Relaxed structures from a DFT study of W substituting for Ti at the (131) twin boundary in C54 TiSi2

They can include metastable forms and reference structures, such as a clean host or a free molecule. Learned potentials proposed many of the starting structures, and made any amorphous part.

A bicrystal and its third vector (Si96Ti47W), relaxed in r2SCAN:
144
Lattice="6.2637 7.4844 0.0066 -3.5063 7.4844 -0.0003 0.0194 0.0081 27.4381" pbc="T T T"
Ti 1.401 2.965 0.413
Si 0.338 5.358 0.398
Si -0.901 8.063 0.448
Si 3.983 8.062 0.448
Ti 2.78 10.449 0.412
Si 1.716 12.843 0.404
Si 0.209 0.776 0.931
Si 1.586 8.261 0.932
Ti -2.14 5.872 0.959
Ti 2.745 5.872 0.967
Si -1.057 3.393 1.118
Si 0.322 10.876 1.123
Ti 0.248 6.974 2.622
Ti 5.133 6.974 2.627
Si 1.449 4.502 2.737
Si -0.925 9.432 2.673
Si 3.959 9.432 2.672
Si 2.828 11.985 2.735
Ti 0.146 2.375 3.232
Si -1.001 4.83 3.228
Si 3.884 4.829 3.234
Ti 1.525 9.86 3.239
Si -2.2 7.368 3.294
Si 2.686 7.369 3.3
Ti 2.597 3.516 4.994
Si 1.42 5.99 4.971
Si 0.265 8.519 5.017
Si 5.151 8.519 5.018
Ti 3.976 11 4.994
Si 2.799 13.475 4.971
Ti -1.025 6.381 5.537
Ti 3.86 6.38 5.541
Si -2.181 8.853 5.512
Si 2.703 8.852 5.512
Si 0.154 3.9 5.569
Si 1.534 11.385 5.574
Si -1.124 2.497 7.211
Si 0.255 9.983 7.219
Si -2.292 5.038 7.295
Si 2.593 5.039 7.302
Ti -3.452 7.51 7.272
Ti 1.432 7.512 7.276
Ti 1.316 2.897 7.841
Si 0.147 5.38 7.799
Ti 2.695 10.382 7.842
Si 1.522 12.864 7.802
Si -1.011 7.906 7.872
Si 3.875 7.902 7.869
Ti -1.122 4.025 9.529
Si -2.28 6.506 9.523
Si 2.603 6.509 9.531
Ti 0.253 11.512 9.544
Si 0.027 1.539 9.556
Si 1.405 9.02 9.558
Si 1.319 4.415 10.125
Ti 5.04 6.883 10.149
Si -1.052 9.379 10.066
Si 3.839 9.378 10.059
Si 2.704 11.9 10.123
Ti 0.155 6.888 10.155
Si 0.063 3.108 11.838
Ti -2.247 8.059 11.932
Ti 2.646 8.079 11.926
Si 1.436 10.595 11.855
Si -1.121 5.601 11.968
Si 3.757 5.607 11.952
Si 0.206 8.537 12.185
Si 5.097 8.536 12.167
Si 2.72 13.282 12.241
Si 1.353 5.805 12.296
Ti 2.489 3.432 12.373
Ti 3.864 10.92 12.368
Si 1.074 2.152 14.132
Ti 0.006 4.539 14.122
Si 2.444 9.623 14.142
W 1.396 12.056 14.117
Si -1.197 6.911 14.16
Si 3.67 6.935 14.162
Si 1.201 6.722 14.639
Si 2.583 14.26 14.591
Ti 0.044 9.109 14.679
Ti 4.921 9.118 14.667
Si 2.478 4.103 14.848
Si 3.841 11.576 14.847
Ti -2.343 8.002 16.341
Ti 2.541 8.008 16.341
Si -0.033 2.987 16.445
Si -1.174 5.55 16.383
Si 3.723 5.56 16.405
Si 1.349 10.472 16.454
Ti 1.273 5.123 16.942
Si -1.098 10.151 16.932
Si 3.795 10.157 16.941
Si 0.102 7.612 17.013
Si 4.992 7.619 17.004
Ti 2.647 12.604 16.964
Si -0.006 1.511 18.674
Ti -1.183 3.981 18.696
Si -2.357 6.464 18.726
Si 2.524 6.464 18.73
Si 1.371 8.992 18.684
Ti 0.201 11.472 18.689
Si 0.088 6.128 19.215
Si 4.975 6.133 19.229
Ti -1.069 8.603 19.249
Ti 3.816 8.603 19.247
Si 1.262 3.602 19.287
Si 2.64 11.084 19.293
Si 2.539 5.004 20.927
Si 3.917 12.488 20.928
Ti 1.36 7.474 20.971
Ti 6.246 7.475 20.982
Si 0.198 9.948 21.007
Si 5.082 9.944 21.013
Si 1.265 2.119 21.516
Ti 0.098 4.603 21.541
Si 2.642 9.603 21.519
Ti 1.477 12.087 21.55
Si -1.08 7.083 21.579
Si 3.803 7.083 21.586
Ti 2.539 3.474 23.241
Si 0.192 8.478 23.248
Si 5.076 8.479 23.248
Ti 3.917 10.958 23.242
Si 1.386 5.959 23.274
Si 2.765 13.444 23.274
Si 0.093 3.085 23.833
Si -1.047 5.603 23.767
Si 3.838 5.603 23.775
Si 1.472 10.568 23.84
Ti -2.245 8.099 23.869
Ti 2.64 8.098 23.871
Si 1.363 4.393 25.55
Si 2.742 11.876 25.55
Ti 0.144 6.926 25.617
Ti 5.029 6.925 25.624
Si -0.959 9.386 25.681
Si 3.926 9.385 25.683
Si -2.309 6.452 25.899
Si 2.575 6.45 25.906
Si 0.075 1.699 26.007
Si 1.453 9.184 26.012
Ti -1.061 4.076 26.09
Ti 0.318 11.56 26.095

A bicrystal and its third vector (Si48Ti23W), relaxed in r2SCAN:
72
Lattice="4.885 0 0.0062 1.3787 7.4844 0.0055 0.0346 0.0138 27.441" pbc="T T T"
Si 2.605 0.58 0.449
Ti 1.4 2.967 0.411
Si 5.226 5.364 0.402
Si 0.209 0.781 0.939
Ti 2.747 5.876 0.969
Si 3.827 3.398 1.125
Ti 5.132 6.978 2.633
Si 2.58 1.952 2.673
Si 1.448 4.505 2.736
Ti 5.029 2.378 3.243
Si 3.882 4.833 3.237
Si 2.685 7.371 3.302
Si 3.771 1.036 5.019
Ti 2.598 3.518 4.997
Si 1.42 5.992 4.974
Si 1.323 1.371 5.517
Ti 3.86 6.381 5.547
Si 5.041 3.901 5.579
Si 3.764 2.502 7.225
Ti 0.057 0.029 7.28
Si 2.595 5.039 7.306
Ti 1.318 2.899 7.848
Si 5.03 5.381 7.807
Si 2.5 0.422 7.871
Si 2.612 6.512 9.528
Si 4.917 1.537 9.563
Ti 3.768 4.03 9.554
Si 2.462 1.895 10.067
Si 1.329 4.419 10.125
Ti 5.047 6.887 10.157
Ti 1.269 0.594 11.945
Si 4.962 3.113 11.862
Si 3.773 5.611 11.956
Si 3.72 1.055 12.173
Si 1.355 5.804 12.244
Ti 2.508 3.441 12.362
Si 1.095 2.159 14.145
W 4.924 4.584 14.11
Si 3.694 6.94 14.162
Si 6.113 6.778 14.608
Ti 3.566 1.642 14.669
Si 2.497 4.101 14.86
Ti 1.192 0.526 16.343
Si 3.753 5.563 16.4
Si 4.886 2.988 16.46
Si 2.443 2.68 16.929
Si 3.641 0.138 17.004
Ti 1.311 5.128 16.958
Si 4.91 1.52 18.682
Ti 3.739 3.996 18.687
Si 2.56 6.474 18.733
Ti 2.47 1.128 19.245
Si 5.011 6.138 19.227
Si 1.297 3.612 19.296
Si 2.571 5.014 20.93
Si 3.735 2.473 21.008
Ti 6.277 7.486 20.977
Si 1.295 2.128 21.518
Ti 5.016 4.612 21.549
Si 3.836 7.094 21.585
Ti 2.568 3.484 23.241
Si 3.73 1.003 23.251
Si 1.416 5.969 23.275
Si 5.008 3.096 23.841
Si 3.867 5.611 23.777
Ti 1.293 0.623 23.873
Si 1.393 4.405 25.548
Ti 5.059 6.939 25.621
Si 2.577 1.916 25.684
Si 2.605 6.46 25.911
Si 4.989 1.711 26.017
Ti 3.854 4.089 26.099
